1. rhombohedral AlF3: DFT (PBEsol) (remark: doubtful: two programs disagree under PBEsol) direction-averaged hole mass mh (harmonic mean) 4.810 m0
2. tetragonal O6 Pb1 Sr1 Ti2 (P4/mmm), pressurized to 12 GPa: DFT (PBEsol) direction-averaged hole mass mh (harmonic mean) 0.803 m0
3. orthorhombic Ge1 Hf1 O7 Sc2 (Cmc21): DFT (PBE) (remark: doubtful) direction-averaged hole mass mh (harmonic mean) 2.084 m0
4. PbGeSi4N8 (Pm): DFT (PBE) direction-averaged hole mass mh (harmonic mean) 1.563 m0, modulus of rigidity (Hill average) 72.20 GPa, Hill-averaged Young's modulus 187.4 GPa, Poisson's ratio (Voigt–Reuss–Hill average) 0.298, polycrystalline longitudinal elastic wave velocity vl 7.125 km/s
5. orthorhombic O8 Si3 Zr1 (Immm): LAK direction-averaged hole mass mh (harmonic mean) 1.635 m0
6. monoclinic Na1 Si1 (C2/c): DFT (PBEsol) direction-averaged hole mass mh (harmonic mean) 0.599 m0
7. YAl3InN5 (Imm2), on the lattice of YSc3InN5: DFT (PBEsol) (remark: doubtful) direction-averaged hole mass mh (harmonic mean) 0.347 m0
8. monoclinic N2 O1 Ti2 (Cc): DFT (PBE) (remark: doubtful) direction-averaged hole mass mh (harmonic mean) 1.430 m0
9. 8H-SiC (P63mc), -0.75% biaxial strain in the (0001) plane: GFN1-xTB (tight binding) direction-averaged hole mass mh (harmonic mean) 1.019 m0, strain-induced change in total energy 1.973 meV per atom, ⟨σ∥⟩ (tension positive) -3.784 GPa; vs expt.: unstrained SiC (6H, P63mc): hole mass 1 m_e
10. orthorhombic Al3 As1 P2 (Pmm2): r2SCAN meta-GGA direction-averaged hole mass mh (harmonic mean) 0.426 m0
11. alpha-BaSnP2O8, uniaxial [010] strain of -4.5%, laterally clamped: vdW-DF-C09 (remark: doubtful) direction-averaged hole mass mh (harmonic mean) 1.808 m0
12. monoclinic Al3 O6 Y1 (C2/m), -1.2% equibiaxial strain in (001): r2SCAN meta-GGA (remark: doubtful) direction-averaged hole mass mh (harmonic mean) 1.639 m0
13. InNbO4 (Cmc21): DFT (PBE) (remark: doubtful) direction-averaged hole mass mh (harmonic mean) 1.859 m0
14. trigonal ordered Mg0.5Zn0.5O (P3m1), -0.5% equibiaxial strain in (0001): PW91 direction-averaged hole mass mh (harmonic mean) 0.856 m0, strain-induced change in total energy 0.404 meV per atom, ⟨σ∥⟩ (tension positive) -1.092 GPa
15. monoclinic Ge6 S1 Se2 Te3 (C2/m): DFT (PBEsol) (remark: doubtful: the gap is so narrow that the bands may be inverted) direction-averaged hole mass mh (harmonic mean) 0.041 m0
16. tetragonal Bi1 O6 Pb2 Ta1 (I4/m): DFT-LDA direction-averaged hole mass mh (harmonic mean) 0.448 m0
17. Zr6TiGeO16 (C2): r2SCAN meta-GGA direction-averaged hole mass mh (harmonic mean) 1.911 m0
18. hexagonal As2 Lu1 P1 Zn3 (P-6m2), uniaxial [0001] strain of +0.5%: PBEsol+U (remark: doubtful) direction-averaged hole mass mh (harmonic mean) 0.191 m0
19. GeSi6C7 (R3m), on the lattice of SnSi6C7: DFT (PBEsol) direction-averaged hole mass mh (harmonic mean) 0.593 m0
20. Ge4SSe3 (Pm), at 3 GPa: DFT-LDA (remark: doubtful) direction-averaged hole mass mh (harmonic mean) 0.407 m0
21. Ba2HfZrO6 (P4/mmm): DFT (PBEsol) (remark: doubtful) direction-averaged hole mass mh (harmonic mean) 1.163 m0
22. PbZrO3 (P4mm): DFT (PBEsol) direction-averaged hole mass mh (harmonic mean) 0.564 m0
23. tetragonal Al1 O3 Y1 (I4/mcm): vdW-DF-cx (remark: doubtful) direction-averaged hole mass mh (harmonic mean) 0.970 m0
24. Cl1 Sc1 Te1, 2D sheet, -2% uniaxial strain along the shortest lattice vector: r2SCAN meta-GGA direction-averaged hole mass mh (harmonic mean) 1.651 m0, strain-induced change in total energy 0.936 meV per atom, σ2D (uniaxial, tensile positive) -0.290 N/m
25. rhombohedral As1 S3 Tl3 (R3m): DFT (PBEsol) direction-averaged hole mass mh (harmonic mean) 0.367 m0
26. orthorhombic In1 N4 Sc2 Y1 (Pmm2), +2% equibiaxial strain in (001): DFT (PBEsol) direction-averaged hole mass mh (harmonic mean) 0.353 m0, strain-induced change in total energy 11.88 meV per atom, ⟨σ∥⟩ (tension positive) 7.697 GPa
27. Ga4AlAs5 (I-4m2): DFT-LDA direction-averaged hole mass mh (harmonic mean) 0.104 m0, modulus of rigidity (Hill average) 45.26 GPa, Hill-averaged Young's modulus 112.7 GPa, Poisson's ratio (Voigt–Reuss–Hill average) 0.245, HV (empirical estimate) 6.834 GPa
28. cubic ordered PbHf0.5Zr0.5O3 (Fm-3m): rSCAN direction-averaged hole mass mh (harmonic mean) 0.493 m0
29. trigonal ordered W0.5Mo0.5Se0.5Te1.5 (P3m1), +1% equibiaxial strain in (0001): rev-vdW-DF2 (remark: doubtful) direction-averaged hole mass mh (harmonic mean) 1.310 m0
30. trigonal ordered Ga0.5Al0.5As (P3m1), (0001) plane strained biaxially by +3.6%, remaining dimensions unchanged: LAK direction-averaged hole mass mh (harmonic mean) 0.171 m0, strain-induced change in total energy 32.12 meV per atom, ⟨σ∥⟩ (tension positive) 5.459 GPa
31. tetragonal ordered Al0.25Sc0.5In0.25N (I4/mmm): DFT (PBEsol) (remark: doubtful) direction-averaged hole mass mh (harmonic mean) 0.478 m0
32. monoclinic Li2 O3 Te1 (C2/c), (001) plane strained biaxially by -3.6%, remaining dimensions unchanged: PBE+D3(BJ) (remark: doubtful) direction-averaged hole mass mh (harmonic mean) 3.443 m0